r2SCAN+rVV10//rev-vdW-DF2 predicts that C5H5 adsorbed on the Al/Rh-terminated RhAl(110) surface (surface cell area 1.77 nm²) (remark: not checked against measurements) has an integral formation energy per adsorbate at 4.0 nm⁻², CH4(g)/H2(g) references of 5.85 eV.

r2SCAN+rVV10 predicts that the reaction Zn(SCH3)* + F* → Zn vacancy + ZnF(SCH3)(g) at a top Zn atom (originally bonded to 4 F and 1 O) on fluorinated ZnO(10-10) in the wurtzite structure, 11.9×10¹⁴ F/cm² (1.34 nm² surface cell) (remark: not checked against measurements; the surface is metastable, as it has a lower form) has an energy cost of releasing the etch product from the surface into the gas phase of 3.14 eV.

r2SCAN gives the point defect B_i in zinc-blende SiGe (F-43m) (-1 charge state in the ordered alloy) (remark: such values missed their lab check; one k-point can split like atoms by about 0.3 eV; the frozen core may make Si's shifts 10 to 20% too large) a Si 2p binding energy shift relative to defect-free bulk in the initial-state approximation (single atom 2.1 Å from the defect centre) of -0.38 eV, a Si 2p binding-energy shift from the defect-free crystal in the initial-state approximation (average of 2 atoms 2.6 Å from the defect center) of -0.32 eV, a Si 2p binding energy shift relative to defect-free bulk in the initial-state approximation (single atom 2.9 Å from the defect centre) of -0.70 eV and a Si 2p binding-energy shift from the defect-free crystal in the initial-state approximation (average of 2 atoms 3.9 Å from the defect center) of -0.09 eV.

rev-vdW-DF2//r2SCAN+rVV10 gives HCl-exposed hydroxylated m-HfO2(001) (starting surface 7.6 bridging OH/nm², HCl uptake 5.7 per nm²) (1.05 nm² surface cell) (remark: a rebuilt layer, which a real surface needn't reach) a vacuum-level shift ΔE_vac from the unmodified surface, with the slab-interior potential as reference of 1.69 eV.